DFT results

Compound; Space group; Theory; Computed onset energy in excess of the band gap E_g [eV]; Direct absorption onset at α = 10 μm⁻¹ [eV]; Optical absorption coefficient for vertical transitions at a wavelength of 589 nm [per μm]; Ideal solar cell efficiency for a 0.5 μm thick absorber with direct absorption only [%]
monoclinic PdSiTe3; C2/m, #12; r²SCAN+rVV10 shifted to the HSE06 gap; 0.24; 1.92; 24; 26.0